Computed values

carborundum in #194 | GFN1-xTB (tight binding) | energy relative to the P3m1 structure 855.9 meV/atom